BaNa4O3 in Cc by DFT (r2SCAN) -> electron density of states mass 0.41 m_e, effective density of conduction states at 300 K 6.6e+18 per cm³, distance to the next conduction band 2.19 eV, hole mass 5.8 m_e, hole density of states mass 8.5 m_e, effective density of valence states at 300 K 6.3e+20 per cm³